Computed values

tetragonal Ba2Pt4SnGe3 (No. 115)
functional: r2SCAN
number of electrons in occupied 5p states per Ba atom: 6.0
barium 5p band centre (filled states only, Fermi level at zero): -13.22 eV
number of electrons in occupied 5d states per Pt atom: 9.1
platinum 5d band centre (filled states only, Fermi level at zero): -3.42 eV
number of electrons in occupied 5s states per Sn atom: 1.5
tin 5s band centre (filled states only, Fermi level at zero): -7.49 eV

monoclinic Au8Ge2Bi (No. 12)
functional: r2SCAN
number of electrons in occupied 6s states per Bi atom: 2.0
bismuth 6s band centre (filled states only, Fermi level at zero): -11.09 eV
number of electrons in occupied 6p states per Bi atom: 3.2
bismuth 6p band centre (filled states only, Fermi level at zero): -3.50 eV

La3NiGa10 (Pmmm)
functional: r2SCAN
number of electrons in occupied 4s states per Ga atom: 1.0
gallium 4s band centre (filled states only, Fermi level at zero): -6.82 eV
number of electrons in occupied 4p states per Ga atom: 2.1
gallium 4p band centre (filled states only, Fermi level at zero): -3.10 eV

tetragonal Sc4In2O (No. 139)
functional: r2SCAN
number of electrons in occupied 2p states per O atom: 4.9
oxygen 2p band centre (filled states only, Fermi level at zero): -6.79 eV

MgRhPdCu (F-43m)
functional: r2SCAN
number of electrons in occupied 4d states per Rh atom: 8.8
rhodium 4d band centre (filled states only, Fermi level at zero): -1.74 eV
number of electrons in occupied 4d states per Pd atom: 9.5
palladium 4d band centre (filled states only, Fermi level at zero): -2.83 eV
number of electrons in occupied 3d states per Cu atom: 9.7
copper 3d band centre (filled states only, Fermi level at zero): -2.19 eV

TiVRuAl (F-43m)
functional: r2SCAN
number of electrons in occupied 3d states per Ti atom: 2.8
titanium 3d band centre (filled states only, Fermi level at zero): -1.64 eV
number of electrons in occupied 3d states per V atom: 3.9
vanadium 3d band centre (filled states only, Fermi level at zero): -1.29 eV
number of electrons in occupied 4d states per Ru atom: 7.5
ruthenium 4d band centre (filled states only, Fermi level at zero): -2.14 eV

rhombohedral Zr2Rh3Si (No. 166)
functional: r2SCAN
number of electrons in occupied 4d states per Zr atom: 2.9
zirconium 4d band centre (filled states only, Fermi level at zero): -2.66 eV
number of electrons in occupied 4d states per Rh atom: 8.3
rhodium 4d band centre (filled states only, Fermi level at zero): -3.24 eV
number of electrons in occupied 3p states per Si atom: 2.9
silicon 3p band centre (filled states only, Fermi level at zero): -4.23 eV

hexagonal Cs6K7 (No. 194)
functional: r2SCAN
number of electrons in occupied 5p states per Cs atom: 6.0
cesium 5p band centre (filled states only, Fermi level at zero): -11.17 eV
number of electrons in occupied 3p states per K atom: 6.0
potassium 3p band centre (filled states only, Fermi level at zero): -16.38 eV

trigonal HfVCl6 (No. 163)
functional: r2SCAN+U+rVV10
number of electrons in occupied 5d states per Hf atom: 2.4
number of electrons in occupied 3d states per V atom: 3.6
occupied V 3d band centre relative to the VBM: -0.88 eV
number of electrons in occupied 3p states per Cl atom: 5.4
occupied Cl 3p band centre relative to the VBM: -3.61 eV

orthorhombic YCo (No. 62)
functional: r2SCAN
number of electrons in occupied 4d states per Y atom: 2.1
yttrium 4d band centre (filled states only, Fermi level at zero): -1.85 eV
number of electrons in occupied 3d states per Co atom: 7.9
cobalt 3d band centre (filled states only, Fermi level at zero): -2.20 eV

Rb4MgBr6 (R-3c)
functional: r2SCAN+rVV10
number of electrons in occupied 4p states per Rb atom: 6.0
occupied Rb 4p band centre relative to the VBM: -8.95 eV
number of electrons in occupied 4p states per Br atom: 5.8
occupied Br 4p band centre relative to the VBM: -0.84 eV

Mg4SnN4 (P-1)
functional: r2SCAN
number of electrons in occupied 5s states per Sn atom: 1.0
occupied Sn 5s band centre relative to the VBM: -8.73 eV
number of electrons in occupied 5p states per Sn atom: 1.3
occupied Sn 5p band centre relative to the VBM: -3.45 eV
number of electrons in occupied 2p states per N atom: 4.8
occupied N 2p band centre relative to the VBM: -1.99 eV

hexagonal RhNb3Te6 (No. 182)
functional: r2SCAN
number of electrons in occupied 4d states per Rh atom: 8.4
rhodium 4d band centre (filled states only, Fermi level at zero): -2.97 eV
number of electrons in occupied 4d states per Nb atom: 4.4
niobium 4d band centre (filled states only, Fermi level at zero): -2.55 eV
number of electrons in occupied 5s states per Te atom: 1.7
tellurium 5s band centre (filled states only, Fermi level at zero): -11.98 eV

CdSb6S8I4 (P-1)
functional: r2SCAN+rVV10
number of electrons in occupied 4d states per Cd atom: 10
occupied Cd 4d band centre relative to the VBM: -7.93 eV
number of electrons in occupied 5s states per Sb atom: 1.9
occupied Sb 5s band centre relative to the VBM: -8.04 eV
number of electrons in occupied 5p states per Sb atom: 2.4
number of electrons in occupied 3p states per S atom: 4.6

orthorhombic Rb5UF9 (No. 36)
functional: r2SCAN+U
number of electrons in occupied 4p states per Rb atom: 6.0
occupied Rb 4p band centre relative to the VBM: -10.31 eV
number of electrons in occupied 6d states per U atom: 1.2
occupied U 6d band centre relative to the VBM: -5.25 eV
number of electrons in occupied 5f states per U atom: 2.6
occupied U 5f band centre relative to the VBM: -1.08 eV

monoclinic Sc6SbAs2S3 (No. 12)
functional: r2SCAN
number of electrons in occupied 4s states per As atom: 1.6
arsenic 4s band centre (filled states only, Fermi level at zero): -11.59 eV
number of electrons in occupied 4p states per As atom: 4.1
arsenic 4p band centre (filled states only, Fermi level at zero): -3.41 eV
number of electrons in occupied 3p states per S atom: 4.8
sulfur 3p band centre (filled states only, Fermi level at zero): -5.39 eV

monoclinic La2RhPdAu (No. 11)
functional: r2SCAN
number of electrons in occupied 4d states per Pd atom: 9.3
palladium 4d band centre (filled states only, Fermi level at zero): -2.89 eV
number of electrons in occupied 5d states per Au atom: 9.6
gold 5d band centre (filled states only, Fermi level at zero): -4.93 eV

trigonal RbNiCr2O8 (No. 147)
functional: r2SCAN+U
number of electrons in occupied 2p states per O atom: 4.7
occupied O 2p band centre relative to the VBM: -2.41 eV

tetragonal Sc5Ru4Pt (No. 123)
functional: r2SCAN
number of electrons in occupied 3d states per Sc atom: 1.8
scandium 3d band centre (filled states only, Fermi level at zero): -1.93 eV
number of electrons in occupied 4d states per Ru atom: 7.6
ruthenium 4d band centre (filled states only, Fermi level at zero): -1.68 eV
number of electrons in occupied 5d states per Pt atom: 9.0
platinum 5d band centre (filled states only, Fermi level at zero): -3.68 eV

cubic Sc4PS3 (No. 221)
functional: r2SCAN
number of electrons in occupied 3d states per Sc atom: 1.9
scandium 3d band centre (filled states only, Fermi level at zero): -3.66 eV
number of electrons in occupied 3p states per P atom: 4.1
phosphorus 3p band centre (filled states only, Fermi level at zero): -3.66 eV
number of electrons in occupied 3p states per S atom: 4.8
sulfur 3p band centre (filled states only, Fermi level at zero): -5.56 eV

tetragonal Ba2Pt4Ge3As (No. 115)
functional: r2SCAN
number of electrons in occupied 5p states per Ba atom: 6.0
barium 5p band centre (filled states only, Fermi level at zero): -13.20 eV
number of electrons in occupied 5d states per Pt atom: 9.1
platinum 5d band centre (filled states only, Fermi level at zero): -3.52 eV
number of electrons in occupied 4s states per Ge atom: 1.6
germanium 4s band centre (filled states only, Fermi level at zero): -8.73 eV

monoclinic IrCuCdH6 (No. 5)
functional: r2SCAN
number of electrons in occupied 5d states per Ir atom: 8.1
occupied Ir 5d band centre relative to the VBM: -3.56 eV
number of electrons in occupied 3d states per Cu atom: 9.8
occupied Cu 3d band centre relative to the VBM: -1.93 eV
number of electrons in occupied 4d states per Cd atom: 10
occupied Cd 4d band centre relative to the VBM: -8.80 eV

orthorhombic Ba3Ag4As4 (No. 71)
functional: r2SCAN+rVV10
number of electrons in occupied 5p states per Ba atom: 6.0
barium 5p band centre (filled states only, Fermi level at zero): -13.57 eV
number of electrons in occupied 4d states per Ag atom: 9.9
silver 4d band centre (filled states only, Fermi level at zero): -4.74 eV
number of electrons in occupied 4s states per As atom: 1.8
arsenic 4s band centre (filled states only, Fermi level at zero): -10.60 eV

tetragonal Li2CaLuF8 (No. 82)
functional: r2SCAN
number of electrons in occupied 5d states per Lu atom: 1.0
lutetium 5d band centre (filled states only, Fermi level at zero): -2.31 eV
number of electrons in occupied 4f states per Lu atom: 13.9
lutetium 4f band centre (filled states only, Fermi level at zero): -0.87 eV
number of electrons in occupied 2p states per F atom: 5.6
fluorine 2p band centre (filled states only, Fermi level at zero): -1.39 eV